r2SCAN + spin-orbit coupling + Boltzmann transport with a constant mean free path gives SrZn2 [Imma] (r2SCAN structure, axes a < c < b) (remark: not checked against measurements) an orbital MR (B ⊥ I, Bλ = 100 T nm, three-axis average) of 3.0 %, an orbital MR (B ⊥ I, Bλ = 1000 T nm, three-axis average) of 71 %, a longitudinal orbital MR (three-axis average, field × mean free path = 100 T nm) of 1.5 % and a longitudinal orbital MR (three-axis average, field × mean free path = 1000 T nm) of 22 %. r2SCAN + spin-orbit coupling + Boltzmann transport with a constant mean free path predicts that BaIr2Si2 [P21/c, no. 14] (r2SCAN-relaxed structure, b < c < a) (remark: not checked against measurements) has an orbital MR (B ⊥ I, Bλ = 100 T nm, three-axis average) of 1.6 %, an orbital MR (B ⊥ I, Bλ = 1000 T nm, three-axis average) of 53 %, a longitudinal orbital MR (three-axis average, field × mean free path = 100 T nm) of 0.58 % and a longitudinal orbital MR (three-axis average, field × mean free path = 1000 T nm) of 14 %. LAK + Boltzmann transport with a constant mean free path predicts that D022 niobium trialuminide [I4/mmm, no. 139] (r²SCAN geometry) (remark: not checked against measurements) has an orbital MR (B ⊥ I, Bλ = 100 T nm, three-axis average) of 2.8 %, an orbital MR (B ⊥ I, Bλ = 1000 T nm, three-axis average) of 94 %, a longitudinal orbital MR (three-axis average, field × mean free path = 100 T nm) of 0.58 % and a longitudinal orbital MR (three-axis average, field × mean free path = 1000 T nm) of 7.9 %. LAK + Boltzmann transport with a constant mean free path gives Cu4Nb5Si4 [I4/m, no. 87] (r²SCAN geometry) (remark: not checked against measurements) an orbital MR (B ⊥ I, Bλ = 100 T nm, three-axis average) of 2.6 %, an orbital MR (B ⊥ I, Bλ = 1000 T nm, three-axis average) of 58 %, a longitudinal orbital MR (three-axis average, field × mean free path = 100 T nm) of 1.3 % and a longitudinal orbital MR (three-axis average, field × mean free path = 1000 T nm) of 27 %. LAK + Boltzmann transport with a constant mean free path gives A15 IrMo3 (r²SCAN geometry) (remark: not checked against measurements; the lattice has imaginary phonons at 295 K in one or more functionals) an orbital MR (B ⊥ I, Bλ = 100 T nm, three-axis average) of 4.4 %, an orbital MR (B ⊥ I, Bλ = 1000 T nm, three-axis average) of 73 %, a longitudinal orbital MR (three-axis average, field × mean free path = 100 T nm) of 2.0 % and a longitudinal orbital MR (three-axis average, field × mean free path = 1000 T nm) of 21 %. r2SCAN + spin-orbit coupling + Boltzmann transport with a constant mean free path gives B2 GaRu (r²SCAN geometry) (remark: not checked against measurements) an orbital MR (B ⊥ I, Bλ = 100 T nm, three-axis average) of 0.25 %, an orbital MR (B ⊥ I, Bλ = 1000 T nm, three-axis average) of 12 %, a longitudinal orbital MR (three-axis average, field × mean free path = 100 T nm) of 0.043 % and a longitudinal orbital MR (three-axis average, field × mean free path = 1000 T nm) of 1.5 %. r2SCAN + Boltzmann transport with a constant mean free path predicts that rhombohedral nickel carbide (r²SCAN geometry) (remark: not checked against measurements) has an orbital MR (B ⊥ I, Bλ = 100 T nm, three-axis average) of 1.2 %, an orbital MR (B ⊥ I, Bλ = 1000 T nm, three-axis average) of 29 %, a longitudinal orbital MR (three-axis average, field × mean free path = 100 T nm) of 0.59 % and a longitudinal orbital MR (three-axis average, field × mean free path = 1000 T nm) of 12 %. r2SCAN + Boltzmann transport with a constant mean free path predicts that GaNb4S8 [F-43m] (r2SCAN structure) (remark: not checked against measurements) has an orbital MR (B ⊥ I, Bλ = 100 T nm, three-axis average) of 0.83 %, an orbital MR (B ⊥ I, Bλ = 1000 T nm, three-axis average) of 29 %, a longitudinal orbital MR (three-axis average, field × mean free path = 100 T nm) of 0.14 % and a longitudinal orbital MR (three-axis average, field × mean free path = 1000 T nm) of 2.0 %. r2SCAN + Boltzmann transport with a constant mean free path gives Ba7Al4Ge9 [Fmm2] (r2SCAN structure, axes c < a < b) (remark: not checked against measurements) an orbital MR (B ⊥ I, Bλ = 100 T nm, three-axis average) of 3.6 %, an orbital MR (B ⊥ I, Bλ = 1000 T nm, three-axis average) of 100 %, a longitudinal orbital MR (three-axis average, field × mean free path = 100 T nm) of 1.3 % and a longitudinal orbital MR (three-axis average, field × mean free path = 1000 T nm) of 21 %. LAK + Boltzmann transport with a constant mean free path gives Rh2Ta [Pnma, no. 62] (r2SCAN-relaxed structure, b < a < c) (remark: not checked against measurements) an orbital MR (B ⊥ I, Bλ = 100 T nm, three-axis average) of 2.6 %, an orbital MR (B ⊥ I, Bλ = 1000 T nm, three-axis average) of 84 %, a longitudinal orbital MR (three-axis average, field × mean free path = 100 T nm) of 0.97 % and a longitudinal orbital MR (three-axis average, field × mean free path = 1000 T nm) of 20 %. r2SCAN + spin-orbit coupling + Boltzmann transport with a constant mean free path gives Nb3Al2C [P4132] (r2SCAN structure) (remark: not checked against measurements) an orbital MR (B ⊥ I, Bλ = 100 T nm, three-axis average) of 4.2 %, an orbital MR (B ⊥ I, Bλ = 1000 T nm, three-axis average) of 150 %, a longitudinal orbital MR (three-axis average, field × mean free path = 100 T nm) of 1.5 % and a longitudinal orbital MR (three-axis average, field × mean free path = 1000 T nm) of 24 %. LAK + Boltzmann transport with a constant mean free path gives Cr3Si-type Mo3Sn (r²SCAN geometry) (remark: not checked against measurements) an orbital MR (B ⊥ I, Bλ = 100 T nm, three-axis average) of 1.5 %, an orbital MR (B ⊥ I, Bλ = 1000 T nm, three-axis average) of 31 %, a longitudinal orbital MR (three-axis average, field × mean free path = 100 T nm) of 0.26 % and a longitudinal orbital MR (three-axis average, field × mean free path = 1000 T nm) of 3.1 %. r2SCAN + Boltzmann transport with a constant mean free path gives antiperovskite CInSc3 (r²SCAN geometry) (remark: not checked against measurements; its Fermi surface is small, so slight doping could change this greatly) an orbital MR (B ⊥ I, Bλ = 100 T nm, three-axis average) of 5.2 %, an orbital MR (B ⊥ I, Bλ = 1000 T nm, three-axis average) of 190 %, a longitudinal orbital MR (three-axis average, field × mean free path = 100 T nm) of 1.3 % and a longitudinal orbital MR (three-axis average, field × mean free path = 1000 T nm) of 12 %. r2SCAN + spin-orbit coupling + Boltzmann transport with a constant mean free path predicts that SrTl [Pm-3m, no. 221] (r²SCAN geometry) (remark: not checked against measurements) has an orbital MR (B ⊥ I, Bλ = 100 T nm, three-axis average) of 0.64 %, an orbital MR (B ⊥ I, Bλ = 1000 T nm, three-axis average) of 24 %, a longitudinal orbital MR (three-axis average, field × mean free path = 100 T nm) of 0.16 % and a longitudinal orbital MR (three-axis average, field × mean free path = 1000 T nm) of 2.7 %. LAK + Boltzmann transport with a constant mean free path gives SrAl2 [Imma] (r2SCAN structure, axes a < c < b) (remark: not checked against measurements) an orbital MR (B ⊥ I, Bλ = 100 T nm, three-axis average) of 2.5 %, an orbital MR (B ⊥ I, Bλ = 1000 T nm, three-axis average) of 110 %, a longitudinal orbital MR (three-axis average, field × mean free path = 100 T nm) of 0.48 % and a longitudinal orbital MR (three-axis average, field × mean free path = 1000 T nm) of 9.3 %. LAK + Boltzmann transport with a constant mean free path gives GeLiZn [P-6m2, no. 187] (r²SCAN geometry) (remark: not checked against measurements) an orbital MR (B ⊥ I, Bλ = 100 T nm, three-axis average) of 1.1 %, an orbital MR (B ⊥ I, Bλ = 1000 T nm, three-axis average) of 37 %, a longitudinal orbital MR (three-axis average, field × mean free path = 100 T nm) of 0.28 % and a longitudinal orbital MR (three-axis average, field × mean free path = 1000 T nm) of 7.5 %.